r2SCAN ΔSCF on r2SCAN+rVV10 geometries run on bare rutile-phase TiO2 (110) substrate, Cl atom (in Cl3Si; bonded to Si, and to Ti of the surface; Cl-Si 2.11 Å, Cl-surface Ti 2.67 Å) of the adsorbed product of the step Si2Cl6 → SiCl3* + SiCl3* (SiCl3 = trichlorosilyl), at a coverage of 0.87/nm² (remark: its lab check passed, but had no case like this; the product may have lower forms) finished: Cl 2p3/2 BE (vs. E_vac of the adsorbate-free surface, one-point calibration to experiment) = 205.62 eV
harmonic transition-state theory on r2SCAN+rVV10//rev-vdW-DF2 run on surface reaction HCOOH_ads → COOH_ads + H_ads on Ru(0001) with 5.9 × 10¹⁴ cm⁻² of preadsorbed CO, surface cell area 1.02 nm² (remark: the same calculation in rev-vdW-DF2 missed its lab check on clean surfaces' barriers; the barrier may be too high, as the path starts above the reactants' lowest state; any barrier to entering the layer is left out) finished: log10 of the probability of reaction per impinging gas molecule at 300 °C, provided the layer does not block it = 0.0
HSE06 run on zinc-blende gallium(III) arsenide, interstitial cobalt atom (Co_i), charge +1, spin 1, about Td symmetry, nucleus: As with 4 Ga at 2.41 to 2.46 Å, 4.98 Å from the atom with the most spin, mean of 4 alike finished: ⁷⁵As NQCC = 31.7 MHz, quadrupolar asymmetry parameter ηQ = 0.00, Voronoi spin population of the atom = -0.001 electrons
r2SCAN+rVV10 run on boron nitride (BN) (#194), layered hexagonal, shear on the (0001) plane toward [2-1-10], all other stress components held at zero finished: lowest Christoffel eigenvalue ρv² over all propagation directions at 8.8% shear strain = 1.6 GPa
r2SCAN run on amorphous In-Ga-Zn-O (In:Ga:Zn = 3:1:2), O atom (bonded to 4 In; 2.96 Å from the defect) at an O vacancy with one H 3.3 Å away (charge -1; as H on metal; the missing O was bonded to 3 In and 1 Zn; the metals nearest to the vacant site are In at 1.7 Å, In at 2.1 Å, In at 2.5 Å, In at 2.7 Å and Zn at 3.7 Å) (remark: such values missed their lab check; a learned potential made the glass; it may ionize in a larger cell; metals trap two of the electrons, and in HSE06 such forms are almost never as stable as charge +1) finished: ¹⁷O quadrupolar coupling constant C_Q = 2.66 MHz, ηQ = 0.49
HSE06 on r2SCAN geometries run on amorphous In-Ga-Zn-O (In:Ga:Zn = 1:3:2), Zn atom (bonded to 3 O; to 4 O without the defect; 2.40 Å from the defect) at an O vacancy with one H 3.6 Å away (charge -1; as H on metal; the missing O was bonded to 1 Ga and 3 Zn; the metals nearest to the vacant site are Zn at 1.2 Å, Ga at 1.6 Å, Zn at 2.4 Å, Ga at 3.0 Å and Ga at 3.5 Å) (remark: such values missed their lab check; a learned potential made the glass; metals trap two of the electrons, and in HSE06 such forms are almost never as stable as charge +1) finished: zinc-67 quadrupolar coupling C_Q = 36.6 MHz
r2SCAN ΔSCF on r2SCAN+rVV10 geometries run on hexagonal La2O3(0001) hydroxylated to 10.0 OH groups/nm², surface O atom (bonded to H and 2 La, and to Al of the adsorbate; donating an H bond to O; 0.1 Å above the adsorbate-free surface's top heavy atom) beside the adsorbed product of the step O-AlMe(OiPr)* + H2O → O-Al(OH)(OiPr)* + CH4 (earlier: AlMe2(OiPr) monomer binds at O-H and loses Me as CH4), at a coverage of 0.83/nm² (remark: its lab check passed, but had no case like this; one of several forms of this termination; the surface is metastable, as it has a lower form; the substrate's O line converged slowly; the product may have lower forms) finished: initial-state O 1s chemical shift referenced to the substrate signal = 1.64 eV
HSE06 on r2SCAN+rVV10 geometries run on tetragonal (P42/nmc) Hf0.5Zr0.5O2 with N on 3.12% of the anion sites and compensating vacancies on 1.56% of the O sites, clamped to the polar phase's (001) plane at -2% biaxial strain, in its own lowest orientation, one quasi-random Hf16Zr16O61N2 cell (remark: not checked against measurements) finished: HOMO energy relative to the polar Pca2_1 film, anion-aligned = 0.31 eV, conduction-band offset relative to the polar Pca21 film (anion-aligned) = 0.65 eV
r2SCAN with half a core hole run on amorphous Ga2O3 (a-Ga2O3), O atom (neighbours Ga at 1.81 Å (which has 4 O), Ga at 1.84 Å (4 O), Ga at 1.95 Å (4 O)), no defects, quench #7, broadening = 1 eV, energy calibrated to expt. ZnO peak (remark: such values missed their lab check; a learned potential made the glass) finished: onset energy of the oxygen K-edge NEXAFS spectrum at the 0.25 Mb level = 533.29 eV, centroid energy of the O K-edge absorption spectrum between 528 and 548 eV = 539.51 eV, X-ray absorption peak energy Ep (O K edge, 1st of 2 peaks) = 536.0 eV, O K-edge NEXAFS peak energy (2nd peak out of 2) = 539.8 eV
G0W0@ωB97X-D3(BJ)//ωB97X-D3(BJ) run on gaseous SnBr2I, name: dibromoiodotin (remark: not checked against measurements) finished: vertical ionization energy from occupied level 7 (counted from the HOMO, degenerate levels as one) = 11.8 eV, vertical ionization energy from occupied level 8 (counted from the HOMO, degenerate levels as one) = 12.1 eV, vertical ionization energy from occupied level 9 (counted from the HOMO, degenerate levels as one) = 12.4 eV, vertical ionization energy from occupied level 10 (counted from the HOMO, degenerate levels as one) = 12.5 eV, vertical ionization energy from occupied level 11 (counted from the HOMO, degenerate levels as one) = 12.7 eV, vertical ionization energy from occupied level 12 (counted from the HOMO, degenerate levels as one) = 15.7 eV
TASK on r2SCAN geometries run on InP (F-43m) with B on 6.25% of the In sites (1.2×10²¹ cm⁻³), periodic array of neutral dopants, at the undoped r2SCAN+rVV10 lattice, no spin-orbit coupling (remark: the same calculation in HSE06 missed its lab check) finished: computed Δ(EC − EV) on doping for the host-like band edges = -0.306 eV
r2SCAN ΔSCF run on α-quartz silicon dioxide, complex formed by an interstitial lithium atom and a magnesium substitutional on silicon (Li_i–Mg_Si), charge -1, atom: O with 1 Si at 1.57 Å, 1 Li at 1.86 Å and 1 Mg at 1.95 Å, 1.9 Å from the defect (remark: such values missed their lab check) finished: O 1s core-electron binding energy shift (ΔCEBE) relative to the pristine lattice = -2.70 eV, initial-state O 1s binding-energy shift with respect to the pristine crystal = -2.51 eV, final-state contribution to the O 1s core-level shift relative to the perfect crystal = -0.19 eV
LAK on r2SCAN geometries run on amorphous In-Ga-Zn-O (In:Ga:Zn = 3:2:1), O atom (bonded to 2 In and 1 Ga; to 3 In and 1 Ga without the defect; 3.31 Å from the defect) at an O vacancy with one H 2.8 Å away (charge -1; as H on metal; the missing O was bonded to 4 In; the metals nearest to the vacant site are In at 1.7 Å, In at 2.0 Å, In at 2.2 Å, In at 2.4 Å and Ga at 3.4 Å) (remark: such values missed their lab check; a learned potential made the glass; it may ionize in a larger cell; metals trap two of the electrons, and in HSE06 such forms are almost never as stable as charge +1; the sign means little, as η is near 1) finished: ¹⁷O quadrupolar coupling constant C_Q = -2.61 MHz
r2SCAN+rVV10 run on Nb(110) with 0.8 Br per nm² on its terrace, etch step *NbBr2 + *Br → NbBr3(g) (the Nb is an adatom, and takes Br from the terrace), 1.23 nm² cell (remark: not checked against measurements; the open-shell product is less sure) finished: E_rxn to the isolated products = 6.51 eV, desorption energy of the product molecule = 6.11 eV
r2SCAN run on amorphous InZnO_x (In/Zn = 1/3), O atom (bonded to 1 In and 3 Zn; 3.24 Å from the defect) at an O vacancy holding two H (charge 0; as two H on metals; the missing O was bonded to 4 Zn; nearest metals Zn at 1.7 Å, Zn at 2.0 Å, Zn at 2.5 Å, Zn at 3.1 Å and Zn at 3.4 Å) (remark: not checked against measurements; a learned potential made the glass; includes a lasting rearrangement of the glass; with the core hole its sign may differ) finished: O 1s BE shift (initial state only) vs. mean O BE of the defect-free film = 0.46 eV, initial-state chemical shift of the O 1s XPS binding energy from the same atom's defect-free value = -0.02 eV
RPBE//rev-vdW-DF2 run on iodine loss from adsorbed SiHI3 (SiHI3* → SiHI2* + I*) on the Mo/Si-terminated (110) slab of tetragonal MoSi2 (remark: it probably has a faster way to split; further bonds break past the saddle) finished: ETS − EIS, with the adsorbed reactant as initial state = 0.30 eV, transition-state energy referenced to the vapor-phase reactant = -1.12 eV
r2SCAN+rVV10 run on non-crystalline InGaZnO4, reaction Ga-O + HBr → Ga-Br + H-O of one molecule with one Ga-O bond, one Ga–O site (1.87 Å) chosen for a low transition state, Ga attacked and bonded to 5 O, O leaving and bonded to 2 Ga and 1 Zn at 115° and 123° to the bond, measured in the product (remark: a learned potential made the glass; other bonds change too; the molecule falls apart with no barrier; the attacked bond doesn't fully break) finished: QTAIM charge of the attacked Ga center = 1.94 e, AIM charge on the departing oxygen atom = -1.32 e, net Bader charge on the reacting molecule's Br = -0.59 e, net Bader charge on the transferring H = 0.64 e
HSE06 on r2SCAN geometries run on amorphous In-Ga-Zn-O (In:Ga:Zn = 3:1:1), In atom (bonded to 5 O; 3.98 Å from the defect) at interstitial H (charge -1; as H on metal; nearest metals Zn at 1.6 Å, In at 2.0 Å, In at 2.7 Å, Ga at 3.1 Å and In at 3.4 Å) (remark: such values missed their lab check, which had only other elements; a learned potential made the glass; usually not the lowest form at this charge) finished: ¹¹⁵In nuclear quadrupole coupling constant (C_Q) = 336 MHz
HSE06 run on monoclinic HfO2 (P21/c), interstitial Ir, charge +2, spin 1/2, about Ci symmetry, nucleus: Hf with 7 O at 2.04 to 2.26 Å, 3.78 Å from the atom with the most spin, mean of 2 alike (remark: hardly checked against measurements for such a metal; the isotropic part lacks core polarization) finished: A_iso(¹⁷⁷Hf) = -1.78 MHz, ¹⁷⁷Hf anisotropic hyperfine parameter b (A∥ = a + 2b) = -0.08 MHz
LDA run on polar orthorhombic (Pca21) HfO2 with Y on 12.5% of the cation sites and compensating vacancies on 3.12% of the O sites, clamped to the polar phase's (001) plane at +2% biaxial strain, in its own lowest orientation, one quasi-random Hf28Y4O62 cell (remark: not checked against measurements) finished: computed band gap (counting any defect levels) = 3.80 eV
harmonic transition-state theory on optB88-vdW//rev-vdW-DF2 run on surface step BH3* + Cl* → BH2* + HCl* on an Ir(111) slab carrying 7.8 preadsorbed Cl atoms per nm², surface cell area 1.03 nm² (remark: the same calculation in rev-vdW-DF2 missed its lab check on clean surfaces' barriers; the layer rearranges into a higher form than its reference, and a lower one may exist; an adsorbed state may be short-lived; the search may have missed a lower arrangement of the layer; further bonds break past the saddle) finished: log10 of the reverse rate constant in s⁻¹ at 300 °C, per site at unit coverages = 5.2
DD-RSH-CAM run on α-germanium monoselenide, niobium substitutional on germanium (Nb_Ge) (remark: a charge may not be stable) finished: most positive stable charge state = 2 e, lowest stable net charge = -1 e
r2SCAN + T-matrix and Boltzmann transport run on diamond-cubic Ge (Fd-3m), interstitial P, charge -1, no free-carrier scattering, 1e20 defects/cm³ (remark: this method missed its lab check on dopants that give free carriers; rough, as its electronic state depends on the k-points; rough, as an atom is too loosely held to be harmonic; sensitive to a small gap between the defect's levels) finished: phononic thermal conductivity kph at 200 K = 48.4 W m⁻¹ K⁻¹, phononic thermal conductivity kph at 400 K = 27.4 W m⁻¹ K⁻¹, phononic thermal conductivity kph at 600 K = 19.4 W m⁻¹ K⁻¹
DD-r2SCAN run on zinc-blende gallium(III) phosphide, palladium substitutional on gallium (Pd_Ga), N↑ − N↓ equivalent to 2 μB at q = +1 and 3 μB at q = 0 (remark: the spin is unsure; such barriers missed their lab check, and real ones can be far lower) finished: hole capture barrier from Marcus theory (initial charge state 0) = 0.03 eV